Simulation summary

compound & space group & case & theory & calculated Eg (direct) [eV] \\
\hline
KHBr2 & P63/mmc & (11-20) slab, 10.2 Å film & HSEsol & 5.590 \\
SrAg2GeS4 & Pmn21 & (110) slab, 10.6 Å film & HSE06 & 2.985 \\
Al6P5Sb & C2 & - & HISS & 2.122 \\
RbCuO2 & C2/c & - & HSEsol & 3.232 \\